Calculated properties

[PBEsol] MoWSi2C4 in P3m1, +1% biaxial strain in the (0001) plane, other dimensions held: mean nearest-neighbour (NN) spacing = 1.929 Å, d_min(W–first shell) = 2.013 Å, longest W bond length in the first coordination shell = 2.106 Å
[PBEsol] ScInN2 in P-6m2, +3.6% uniaxial strain along [0001], other dimensions held: mean nearest-neighbour (NN) spacing = 2.149 Å, d_min(In–first shell) = 2.149 Å, longest In bond length in the first coordination shell = 2.407 Å